| Crystal | Space group | Case | Functional | Remark | Result |
|---|---|---|---|---|---|
| Br4Cl4Ta3 | - | 2D slab | PBEsol | doubtful: the average over energy may be far from the value at the Fermi level itself, and can even change the other way | electronic density of states near the Fermi level (within about 0.4 eV) 0.252 states/eV per atom |
| V3CN2 | P-3m1 | O substituting for C, 1 in 4 | PBE | - | electronic density of states near the Fermi level (within about 0.4 eV) 0.738 states/eV per atom |
| orthorhombic ordered Mg0.5Zn0.5Se0.25Te0.75 | Pmm2, No. 25 | - | PBE | - | length of lattice vector a 4.403 Å; unit-cell edge length b 8.775 Å; c 6.246 Å; mass per unit volume 4.412 g/cm^3; avg. NN distance rNN 2.634 Å; average distance from Zn to its 4 nearest neighbors 2.650 Å |
| monoclinic InGa4AlN6 (indium gallium aluminum nitride) | Cm, No. 8 | - | r2SCAN | - | cell volume per atom 11.8 Å³/atom |
| beta-Ge3N4 | P63/m | (0001) surface, 6.2 Å film | HSE06@PBE | - | E_vac − E_VBM 7.05 eV |
| ZrTi3Si8 | Amm2 | neutral Ti vacancy (site 2 of 2), 36-atom cell, from the pure elements | PBEsol | - | formation energy 3.12 eV |
| rhombohedral ZrTaC2 (zirconium tantalum carbide) | R-3m, No. 166 | - | LDA | doubtful: it includes the strain energy of another functional's geometry | formation energy from the elements -0.87 eV per atom |
| trigonal MgZn2O3 (magnesium zinc oxide) | P3m1, No. 156 | Cu(Zn) (site 3 of 4), 25% Cu | rSCAN | - | theoretical energy gap between occupied and unoccupied states 0.000 eV |
| AlP | - | (110) film, about 10 Å thick, with Sb for the outermost P | PBEsol | - | electronic density of states near the Fermi level (within about 0.2 eV) 0.101 states/eV per atom |
| zinc-blende indium phosphide | - | neutral V(P), 32-atom cell, In-rich | PET-OMat-S+D3(BJ) (machine-learned potential) | - | formation energy 1.83 eV |
| rhombohedral Bi2GeSe2Te2 (10-11) | R-3m, No. 166 | 7.1 Å film | PBEsol | - | γ_surf 0.35 J/m2 |
| Pb3C2Ge | P3m1 | (11-20) surface, 4.0 Å film | LDA | - | EA 4.33 eV |
| rhombohedral ordered Cd0.2Zn0.8Se0.6Te0.4 | R3m, No. 160 | - | PBEsol | - | formation energy from the elements -0.50 eV per atom |
| HfTiSi2 | - | (010) film, about 10 Å thick (on the ordered crystal's own axes) | PBE | - | length of lattice vector a 3.720 Å; unit-cell edge length b 6.752 Å; avg. NN distance rNN 2.519 Å; thickness between the outermost atoms 9.358 Å |
| monoclinic InGa5P6 (indium gallium phosphide) | Cm, No. 8 | (010) facet, 17.5 Å film | PBEsol | - | theoretical smallest valence-to-conduction band gap at the same k-point 1.355 eV |
| rhombohedral BiBr6Sb | R3, No. 146 | 2D slab, 1 layer | PBE+D3(BJ) | - | cleaving energy 0.18 J/m2 |